First-principles data

r²SCAN ΔSCF gives a Ga atom (neighbours O at 1.89, 1.89, 1.94, 2.04 and 2.04 Å; nearest metal Ga at 3.08 Å; 3.77 Å from the defect) at interstitial H (charge +1; as a hydroxyl; nearest metals In at 2.6 Å, In at 2.8 Å, In at 2.8 Å, Ga at 3.3 Å and In at 3.6 Å) in amorphous In-Ga oxide (In:Ga = 2:1) (remark: not checked against measurements; a learned potential made the glass; without the cell's charged background, about 0.2 eV higher per unit of positive charge) a gallium 2p core-level binding energy minus its mean value in the film without defects of 0.10 eV.
r²SCAN ΔSCF predicts that a Ga atom (neighbours O at 1.81, 1.89, 1.89 and 1.89 Å; nearest metal Ga at 2.96 Å) in a-Ga2O3 (quenched structure 6, no defects) (remark: not checked against measurements; a learned potential made the glass) has a gallium 2p core-level binding energy minus its mean value in the film without defects of -0.07 eV.
HSE06 ΔSCF on r²SCAN geometries predicts that a Ga atom (neighbours O at 1.83, 1.86, 1.88 and 1.91 Å; nearest metal Ga at 2.84 Å; 2.13 Å from the defect) at an O vacancy (charge +2; the missing O was bonded to 1 Ga and 2 Zn; nearest metals Zn at 2.1 Å, Ga at 2.1 Å, Zn at 2.9 Å, In at 2.9 Å and Ga at 3.1 Å) in InGaZnO4 (amorphous, quench rate = 3 K/ps) (remark: not checked against measurements; a learned potential made the glass; includes a lasting rearrangement of the glass; without the cell's charged background, about 0.2 eV higher per unit of positive charge) has a gallium 2p core-level binding energy minus its mean value in the film without defects of 0.53 eV.
r²SCAN ΔSCF gives a Ga atom (with a share of the trapped electrons; neighbours O at 1.88, 1.99, 2.03 and 2.08 Å; nearest metal In at 2.74 Å; 1.72 Å from the defect) at an O vacancy (charge 0; the missing O was bonded to 1 In and 2 Ga; nearest metals In at 1.6 Å, Ga at 1.7 Å, Ga at 2.4 Å, Ga at 3.2 Å and Ga at 3.7 Å) in amorphous oxide of In and Ga in the atomic ratio 1:2 (remark: not checked against measurements; a learned potential made the glass) a gallium 2p core-level binding energy minus its mean value in the film without defects of -0.20 eV.